First-principles data

Within r2SCAN+rVV10, monoclinic Se4SnTe4Zn7 (No. 6) is found to have an average volume per atom of 22.2 A^3/atom. triclinic S6SeTeV4 (No. 1) was studied in r2SCAN+D3(BJ), where its crystallographic density Dx equals 4.445 g cm⁻³, its mean nearest-neighbour (NN) spacing equals 2.384 angstrom, its unit-cell parameter a equals 6.466 angstrom, its b-axis lattice constant equals 6.466 angstrom, its c-axis length equals 6.474 angstrom and its mean distance between the vanadium site and the 6 closest atoms equals 2.413 angstrom. tetragonal GeLi2MgS4 (No. 121) was studied in MACE-MPA-0 (machine-learned potential), where its formation energy equals -1.04 eV/atom. Within r2SCAN, tetragonal Au4MnNb5 (No. 123) is found to have an average volume per atom of 16.8 A^3/atom. Within MACE-MPA-0 (machine-learned potential), rhombohedral Al2Co3Se6 (No. 146) is found to have a formation energy of -0.36 eV/atom. Within TM, cubic CdHg3S4 (No. 215) (biaxially strained by +1.5% in the (110) plane) is found to have an average volume per atom of 26.0 A^3/atom. Within TASK, cubic PbPtSr (No. 198) (biaxially strained by -1.5% in the (001) plane) is found to have a density of electronic states g(E) within roughly 0.4 eV on either side of the Fermi level of 0.412 states/eV per atom. Within PBEsol, Fe4CoNi15 (P4/mmm) (-3% uniaxial strain along [110], other dimensions held) is found to have a density of electronic states g(E) within roughly 0.4 eV on either side of the Fermi level of 0.974 states/eV per atom, a spin polarization near EF of -63.01 %, a maximum atom-resolved spin moment of 2.826 μ_B, a ΔE vs. the undeformed cell of 12.99 meV per atom and an applied uniaxial stress (σ > 0 for tension) of -14.04 GPa. SrCoPdO6 (P-31m) (+2% uniaxial strain along [0001]) was studied in optPBE-vdW (remark: doubtful: a missing or small moment may come from starting with too little spin, or none), where its density of electronic states g(E) within roughly 0.4 eV on either side of the Fermi level equals 0.697 states/eV per atom and its spin polarization near EF equals -21.06 %. tetragonal Al11Ti5 (No. 99) was studied in HSEsol, where its density of electronic states g(E) within roughly 0.4 eV on either side of the Fermi level equals 0.306 states/eV per atom. Within HSE06, BeCdSnO4 (I-4) is found to have a theoretical min. direct gap of 3.272 eV, a Voigt–Reuss–Hill shear modulus of 40.09 GPa, an E_VRH of 105.5 GPa, an elastic constant C11 of 175.2 GPa, an elastic constant C12 of 93.65 GPa and an elastic constant C13 of 70.75 GPa. Within PBEsol, BaAl2HfO6 (R-3) is found to have a wavenumber of the lowest-lying optical phonon at the Brillouin zone centre (negative if imaginary) of 71.47 cm^-1, a direction-averaged optical dielectric constant of 3.305, a static refractive index n(0) averaged over directions of 1.818 and a ne − no of -0.071. Within r2SCAN+rVV10, BTe (Fmm2) (+3.38% shear strain between [010] and [100]) is found to have a mean nearest-neighbour (NN) spacing of 2.005 angstrom, a min. Te–1NN distance of 2.300 angstrom and a distance from tellurium to the furthest atom in its first coordination sphere of 2.306 angstrom. tetragonal Bi2GeTe4 (No. 119) was studied in PET-OMAD-S (machine-learned potential), where its wavenumber of the lowest-lying optical phonon at the Brillouin zone centre (negative if imaginary) equals -86.27 cm^-1. hexagonal Bi2Hf6Hg (No. 189) was studied in r2SCAN+rVV10, where its density of electronic states g(E) within roughly 0.2 eV on either side of the Fermi level equals 0.498 states/eV per atom. tetragonal H2Mn (No. 139) was studied in HSE06+SOC (remark: not the ground state), where its net magnetization equals 0.00 μ_B/atom.